Compound & Symmetry & Case & Theory & Remark & Result & observed \\
\hline
tetragonal InNaS₂ & P4̄m2, tetragonal & (100) facet & r2SCAN & may be polar & γ_surf 0.75 J m⁻² & - \\
trigonal CoCu₂Se₃ & P3̄, trigonal & - & r2SCAN+rVV10 & - & volume per atom 17.4 A^3/atom & - \\
rhombohedral Cu₂O₃ & R3̄c, rhombohedral & - & r2SCAN+U+rVV10 & - & density ρ 6.23 g/cm³; decomposition energy (negative if stable) 159 meV per atom & - \\
monoclinic RuInO₃ & P2/c, monoclinic & - & r2SCAN & - & calculated E_g 0.00 eV & - \\
monoclinic TiGa₃O₆ & C2/m, monoclinic & - & r2SCAN+U+rVV10 & - & calculated E_g 2.72 eV & - \\
orthorhombic Sn₇InV₁₄Nb₁₀H₂ & Cmmm, orthorhombic & (001) facet & r2SCAN & - & γ_surf 1.90 J m⁻² & - \\
tetragonal AlIr₄Fe₂Mg & P4/mmm, tetragonal & - & r2SCAN & - & decomposition energy (negative if stable) -2 meV per atom; DOS(E_F) 0.15 per eV per atom & - \\
orthorhombic IrAlSr₂S₅ & Pnma, orthorhombic & - & r2SCAN & - & ΔE_f -1.59 eV atom⁻¹ & - \\
InGeSb & Pnma & - & r2SCAN+rVV10 & - & density ρ 5.62 g/cm³; decomposition energy (negative if stable) 88 meV per atom; crystal binding energy relative to isolated atoms 3.21 eV atom⁻¹; DOS(E_F) 0.03 per eV per atom & - \\
monoclinic MoTa₂O₈ & Cm, monoclinic & - & r2SCAN & - & magnetic moment per atom 0.00 μB per atom & - \\
trigonal CrMnZnTe₃ & P3m1, trigonal & - & r2SCAN+rVV10 & - & volume per atom 25.1 A^3/atom & - \\
orthorhombic InHgAg₂ & Pmmn, orthorhombic & - & r2SCAN+rVV10 & - & volume per atom 19.3 A^3/atom & - \\
tetragonal Al₂RhFe & P4/mmm, tetragonal & - & r2SCAN & - & bulk elastic modulus 161 GPa & - \\
tetragonal PdNiCo₈ & P4/m, tetragonal & - & r2SCAN, harmonic & - & lowest zone-centre optical mode frequency calculated with r2SCAN (negative if imaginary) 113 1/cm; r2SCAN wavenumber of the highest optical mode at Γ excluding the non-analytical term 282 1/cm; lowest r2SCAN vibrational frequency among modes that double the unit cell (negative for an imaginary mode) 63 1/cm; largest-magnitude imaginary frequency in the r2SCAN phonon spectrum (shown as negative, 0 if none) 0 1/cm; ω_max (r2SCAN) 290 1/cm; mode-averaged phonon frequency ω_avg from the r2SCAN meta-GGA 193 1/cm & - \\
Ba3IrO6 & C2/m & - & r2SCAN & - & density ρ 6.91 g/cm³; decomposition energy (negative if stable) 10 meV per atom; crystal binding energy relative to isolated atoms 5.25 eV atom⁻¹ & - \\
tetragonal Nb₆FeO₄ & P4/mmm, tetragonal & - & PBEsol & - & magnetic moment per atom 0.00 μB per atom & - \\
orthorhombic V₂P & Pnma, orthorhombic & (210) facet & r2SCAN & - & work function Φ 4.44 eV & - \\
Te-I & - & - & r2SCAN+rVV10 & - & shear modulus G 16 GPa; Young's modulus (Y) 39 GPa & shear modulus = 16.7 GPa (polycrystal, 298 K), Young's modulus = 41.4 GPa \\
tetragonal TcZrO₄ & I4̄m2, tetragonal & - & r2SCAN & - & shear modulus G 52 GPa; Young's modulus (Y) 141 GPa & - \\
NbVO4F2 & P21/c & - & r2SCAN & - & magnetic moment per atom 0.00 μB per atom & - \\
Sn3Si3Bi & P3m1 & - & r2SCAN & - & ΔE_f 0.13 eV atom⁻¹ & - \\
tetragonal In₃SbS₄ & I4̄2d, tetragonal & - & r2SCAN+rVV10 & - & magnetic moment per atom 0.00 μB per atom & - \\
monoclinic Co₃ZrGe₃ & P2₁/m, monoclinic & non-spin-polarized & r2SCAN & - & volume per atom 14.9 A^3/atom & - \\
trigonal RhFe₂ & P3̄m1, trigonal & - & r2SCAN & - & shear modulus G 75 GPa; Young's modulus (Y) 199 GPa & - \\